DFT results

At the HSE06 on r²SCAN geometries level, an O atom (bonded to 2 In and 1 Ga; to 2 In and 2 Ga without the defect; 3.94 Å from the defect) at an O vacancy with one H 4.3 Å away (charge -1; as H on metal; the missing O was bonded to 2 In and 1 Ga; the metals nearest to the vacant site are In at 1.8 Å, In at 2.0 Å, In at 2.2 Å, In at 2.3 Å and In at 3.8 Å) in a-InGaO (In:Ga = 2:1) (remark: such values missed their lab check; a learned potential made the glass; it may ionize in a larger cell; metals trap two of the electrons, and in HSE06 such forms are almost never as stable as charge +1) shows a quadrupole coupling C_Q of ¹⁷O of 2.87 MHz.
According to LAK on r²SCAN geometries, an O atom (bonded to 2 Ga and 1 Zn; 3.75 Å from the defect) at interstitial H (charge +1; as a hydroxyl; nearest metals Ga at 2.4 Å, Zn at 2.5 Å, Ga at 2.6 Å, Ga at 3.0 Å and Ga at 3.1 Å) in a-GaZnO (Ga:Zn = 2:1) (remark: such values missed their lab check; a learned potential made the glass) has a quadrupole coupling C_Q of ¹⁷O of 4.94 MHz.
At the HSE06 on r²SCAN geometries level, an O atom (bonded to 4 Ga; 2.78 Å from the defect) at an O vacancy holding one H (charge +1; as H on metal; the missing O was bonded to 3 Ga; nearest metals Ga at 1.7 Å, Ga at 2.3 Å, Ga at 2.5 Å, Ga at 2.9 Å and Ga at 3.3 Å) in a-GaZnO (Ga:Zn = 5:1) (remark: such values missed their lab check; a learned potential made the glass) shows a quadrupole coupling C_Q of ¹⁷O of -2.52 MHz.
According to LAK on r²SCAN geometries, an O atom (bonded to 3 In and 1 Zn at 1.95 to 2.33 Å) in a-InZnO (In:Zn = 2:1) (quenched structure 6, no defects) (remark: such values missed their lab check; a learned potential made the glass) has a quadrupole coupling C_Q of ¹⁷O of 1.28 MHz.
At the HSE06 on r²SCAN geometries level, an O atom (bonded to 2 Ga and 1 Zn; 3.29 Å from the defect) at an O vacancy with one H 2.4 Å away (charge -1; as H on metal; the missing O was bonded to 1 Ga and 2 Zn; the metals nearest to the vacant site are Ga at 1.4 Å, Zn at 1.6 Å, Zn at 1.7 Å, Ga at 3.3 Å and Ga at 3.4 Å) in amorphous Ga-Zn oxide (Ga:Zn = 1:1) (remark: such values missed their lab check; a learned potential made the glass; metals trap two of the electrons) shows a quadrupole coupling C_Q of ¹⁷O of 4.01 MHz.
According to LAK on r²SCAN geometries, an O atom (neighbours Ga at 1.85 Å (which has 4 O), Ga at 1.92 Å (4 O), In at 2.11 Å (5 O); 2.26 Å from the defect) at an O vacancy (charge +2; the missing O was bonded to 1 In and 2 Ga; nearest metals Ga at 2.0 Å, Ga at 2.3 Å, In at 2.5 Å, Ga at 2.9 Å and Ga at 3.1 Å) in a-InGaO (In:Ga = 1:2) (remark: such values missed their lab check; a learned potential made the glass) has a quadrupole coupling C_Q of ¹⁷O of 5.03 MHz and a field-gradient asymmetry η of 0.56.
At the r²SCAN level, an O atom (bonded to 3 Ga; 3.73 Å from the defect) at interstitial H (charge -1; as a hydroxyl; nearest metals Ga at 2.3 Å, Ga at 2.5 Å, Ga at 2.5 Å, Ga at 2.9 Å and In at 3.3 Å) in amorphous In-Ga-Zn oxide (In:Ga:Zn = 1:4:1) (remark: such values missed their lab check; a learned potential made the glass; metals trap two of the electrons, and in HSE06 such forms are almost never as stable as charge +1; includes a lasting rearrangement of the glass) shows a quadrupole coupling C_Q of ¹⁷O of 5.42 MHz and a field-gradient asymmetry η of 0.28.